Simulation summary

Crystal, Space group, Case, Method, Remark, Result
Ta2C, P-3m1, "Rh migration by the vacancy mechanism, on Ta's site, paired with a vacancy of Ta", optB86b-vdW on r2SCAN geometries, not checked against measurements; activation energies built on it missed their lab check, "migration barrier within the (001) plane 3.08 eV; Em (3D), upper bound 5.47 eV; E_saddle,max (solute hops) − E_min (solute–vacancy pair) 3.00 eV"
VN, P-6m2, "Hf migration by the vacancy mechanism, on V's site, paired with a vacancy of V", RPBE on r2SCAN geometries, not checked against measurements; a structure wasn't relaxed in its final electronic state; activation energies built on it missed their lab check, "migration barrier within the (001) plane 2.67 eV; Em (3D), upper bound 2.77 eV; E_saddle,max (solute hops) − E_min (solute–vacancy pair) 2.06 eV"
Au, Fm-3m, "Mg migration by the vacancy mechanism, path: the lowest for long-range travel, on Au's site, paired with a vacancy of Au", RPBE, -, diffusion energy barrier 0.46 eV
ZrC, Fm-3m, "cobalt diffusion by exchange with a vacancy, substitutional on the Zr site, paired with V_Zr", RPBE on r2SCAN geometries, not checked against measurements; a lower path may be missing; activation energies built on it missed their lab check, "activation energy for migration in three dimensions 4.38 eV; E_saddle,max (solute hops) − E_min (solute–vacancy pair) 4.38 eV"
Ni2Si, Pnma, "interstitial silver (Ag_i) diffusion, lattice parameters b < a < c", RPBE on r2SCAN geometries, "not checked against measurements; the whole cell distorts, so it may depend on the cell's size", "migration barrier Em (∥ [010]) 1.30 eV; migration barrier within the (100) plane 1.55 eV; activation energy for migration in three dimensions 1.60 eV; solution energy at the highest saddle point, relative to bulk Ag 5.57 eV"
NiSi2, Fm-3m, interstitial tin (Sn_i) diffusion, r2SCAN, not checked against measurements, "activation energy for migration in three dimensions 2.03 eV; solution energy at the highest saddle point, relative to bulk Sn 7.82 eV"
Ag, Fm-3m, "nickel diffusion by exchange with a vacancy, substitutional on the Ag site, paired with V_Ag", RPBE on r2SCAN geometries, not checked against measurements, "activation energy for migration in three dimensions 0.92 eV; E_saddle,max (solute hops) − E_min (solute–vacancy pair) 0.92 eV; Eb(solute–vacancy), with Eb > 0 for attraction 0.01 eV"
Mo3Al, Pm-3n, "Ni migration by the vacancy mechanism, on Mo's site, paired with a vacancy of Mo", r2SCAN, not checked against measurements; an upper bound; activation energies built on it missed their lab check, "migration barrier Em (∥ [010]) 2.93 eV; Em (3D), upper bound 3.09 eV; E_saddle,max (solute hops) − E_min (solute–vacancy pair) 1.91 eV"
BN, F-43m, "Ar migration by the interstitial mechanism, path: the lowest for long-range travel, charge 0", r2SCAN, not checked against measurements, diffusion energy barrier 1.13 eV
InP, -, "iron–vacancy pair moving on the indium sublattice, path: the lowest for long-range travel, charge -3", PBEsol, -, diffusion energy barrier 1.35 eV
TaN, P-62m, "cadmium diffusion by exchange with a vacancy, substitutional on the Ta site, paired with V_Ta", PBEsol on r2SCAN geometries, not checked against measurements; activation energies built on it missed their lab check, "migration barrier within the (001) plane 4.95 eV; Em (3D), upper bound 5.47 eV; E_saddle,max (solute hops) − E_min (solute–vacancy pair) 1.35 eV"
IrAl, Pm-3m, "zinc diffusion by exchange with a vacancy, substitutional on the Ir site, paired with V_Ir", PBEsol on r2SCAN geometries, not checked against measurements; an upper bound; activation energies built on it missed their lab check, "activation energy for migration in three dimensions 4.63 eV; E_saddle,max (solute hops) − E_min (solute–vacancy pair) 1.08 eV"
RuSi, Pm-3m, "ruthenium vacancy diffusion, matrix self-diffusion", RPBE on r2SCAN geometries, not checked against measurements; sensitive to the numerical settings; activation energies built on it missed their lab check, activation energy for migration in three dimensions 3.59 eV
Nb4N3, I4/mmm, "osmium diffusion by exchange with a vacancy, substitutional on the Nb site, paired with V_Nb", PBEsol on r2SCAN geometries, not checked against measurements; activation energies built on it missed their lab check, "migration barrier within the (001) plane 3.31 eV; Em (3D), upper bound 4.31 eV; E_saddle,max (solute hops) − E_min (solute–vacancy pair) 2.88 eV"
diffusion of the pair of substitutional Ag and a vacancy on Si sites along the (211) twin boundary in C11b MoSi2, -, -, PBEsol, not checked against measurements, ΔEm ([1-20]) 2.30 eV; ΔEm ([21-5]) 2.30 eV; lowest activation energy for migration along the boundary minus that in the bulk 1.50 eV
TaSi2, P6_222, interstitial palladium (Pd_i) diffusion, PBEsol on r2SCAN geometries, not checked against measurements, "migration barrier Em (∥ [100]) 1.41 eV; activation energy for migration in three dimensions 1.76 eV; solution energy at the highest saddle point, relative to bulk Pd 4.44 eV"
NbAl3, I4/mmm, "Ti migration by the vacancy mechanism, on Al's site, paired with a vacancy of Al", optB86b-vdW on r2SCAN geometries, not checked against measurements; an upper bound; activation energies built on it missed their lab check, "migration barrier within the (001) plane 1.23 eV; Em (3D), upper bound 1.46 eV; E_saddle,max (solute hops) − E_min (solute–vacancy pair) 0.85 eV"
Ta5N6, P6_3/mcm, interstitial silicon (Si_i) diffusion, PBEsol on r2SCAN geometries, "not checked against measurements; a lower path may be missing; may be a little too low, as the path may rely on the cell's periodic images", "migration barrier within the (001) plane 3.75 eV; Em (3D), upper bound 9.14 eV; solution energy at the highest saddle point, relative to bulk Si 6.15 eV"
cubic ZnS, -, "interstitial platinum (Pt_i) diffusion, path: the lowest for long-range travel, charge 0", r2SCAN, not checked against measurements, "diffusion energy barrier 1.07 eV; activation volume for migration (positive when the barrier increases with pressure) -3.6 Å^3; minimum ∂Em/∂ε_biax over orientations, (001) plane, tensile strain positive -5 meV/%; highest slope of migration energy vs. tensile biaxial strain in the (001) plane among hop orientations 24 meV/%; lower limit over orientations of the slope of hopping barrier versus tensile strain, uniaxial loading along [110] -49 meV/%; max. dE_m/dε over orientations (uniaxial stress ∥ [110], tensile ε > 0) 44 meV/%"
diffusion of the interstitial C along the (211) twin boundary in C11b WSi2, -, -, r2SCAN, not checked against measurements; some host atoms leave their sites in the lowest form, "ΔEm ([1-20]) 1.66 eV; ΔEm ([21-5]) 1.66 eV; lowest activation energy for migration along the boundary minus that in the bulk 0.78 eV; migration barrier in the easiest direction minus the bulk's, plus the segregation energy -2.01 eV"
Ti3SiC2, P6_3/mmc, "gallium diffusion by exchange with a vacancy, substitutional on the Si site, paired with V_Si", optB86b-vdW on r2SCAN geometries, not checked against measurements; activation energies built on it missed their lab check, "migration barrier within the (001) plane 0.88 eV; E_saddle,max (solute hops) − E_min (solute–vacancy pair) 0.88 eV"
AuAl2, Fm-3m, "Al migration by the vacancy mechanism, self-diffusion", PBEsol on r2SCAN geometries, not checked against measurements; activation energies built on it missed their lab check, activation energy for migration in three dimensions 0.95 eV
TiSi, Pnma, "gold diffusion by exchange with a vacancy, Si-site substitution plus Si vacancy, b < c < a cell convention", RPBE on r2SCAN geometries, not checked against measurements; activation energies built on it missed their lab check, "migration barrier Em (∥ [100]) 2.87 eV; Em (3D), upper bound 3.03 eV; E_saddle,max (solute hops) − E_min (solute–vacancy pair) 2.40 eV"
ZrSi2, Cmcm, "Mg migration by the vacancy mechanism, on Si's site, paired with a vacancy of Si, axes c < a < b", PBEsol on r2SCAN geometries, not checked against measurements; activation energies built on it missed their lab check, "migration barrier Em (∥ [001]) 1.06 eV; upper bound on the migration barrier within the (010) plane 1.07 eV; Em (3D), upper bound 2.06 eV; E_saddle,max (solute hops) − E_min (solute–vacancy pair) 0.35 eV"
OsAl, Pm-3m, "Ni migration by the vacancy mechanism, on Os's site, paired with a vacancy of Os", r2SCAN, not checked against measurements; an upper bound; activation energies built on it missed their lab check, "activation energy for migration in three dimensions 3.03 eV; E_saddle,max (solute hops) − E_min (solute–vacancy pair) 2.30 eV"
Ti2CN, I4_1/amd, "scandium diffusion by exchange with a vacancy, alloy with ordered site occupancy, diffusing atom at a Ti lattice site, forming a pair with a missing Ti atom", PBEsol on r2SCAN geometries, not checked against measurements; activation energies built on it missed their lab check, "activation energy for migration in three dimensions 4.62 eV; E_saddle,max (solute hops) − E_min (solute–vacancy pair) 4.44 eV"
CaF2, Fm-3m, "Sn migration by the vacancy mechanism, path: the lowest for long-range travel, on Ca's site, paired with a vacancy of Ca, charge 0", HSE06, not checked against measurements, diffusion energy barrier 1.69 eV
TiB2, P6/mmm, "iron diffusion by exchange with a vacancy, substitutional on the Ti site, paired with V_Ti", RPBE on r2SCAN geometries, not checked against measurements; activation energies built on it missed their lab check, "migration barrier within the (001) plane 4.97 eV; Em (3D), upper bound 8.27 eV; E_saddle,max (solute hops) − E_min (solute–vacancy pair) 2.78 eV"
V2N, P-31m, interstitial lithium (Li_i) diffusion, RPBE on r2SCAN geometries, not checked against measurements, "activation energy for migration in three dimensions 0.96 eV; solution energy at the highest saddle point, relative to bulk Li 4.75 eV"
TaB2, P6/mmm, "Mn migration by the vacancy mechanism, on Ta's site, paired with a vacancy of Ta", optB86b-vdW on r2SCAN geometries, not checked against measurements; an upper bound; activation energies built on it missed their lab check, "migration barrier within the (001) plane 4.93 eV; Em (3D), upper bound 6.94 eV; E_saddle,max (solute hops) − E_min (solute–vacancy pair) 1.89 eV"
TiN, Fm-3m, "osmium diffusion by exchange with a vacancy, substitutional on the N site, paired with V_N", RPBE on r2SCAN geometries, not checked against measurements; activation energies built on it missed their lab check, "activation energy for migration in three dimensions 2.21 eV; E_saddle,max (solute hops) − E_min (solute–vacancy pair) 0.48 eV"
diffusion of the Al self-interstitial along the coincidence interface of Al3Sc(111) with Ru(0001), -, "3:13 surface cells in registry, relative rotation 16.1°, ruthenium strained by 2.7% and 2.7%", RPBE, "the same calculation in r2SCAN missed its lab check; an idealized interface; may depend on the cell's width; metastable, as the host can rebuild around the defect", "ΔEm ([10-1]) 0.90 eV; ΔEm ([-12-1]) 0.90 eV; lowest activation energy for migration along the boundary minus that in the bulk 0.85 eV; migration barrier in the easiest direction minus the bulk's, plus the segregation energy -0.64 eV"